Calculated properties

hexagonal strontium nickelate, at a pressure of 9 GPa by rev-vdW-DF2 → electron effective mass 1.12 electron masses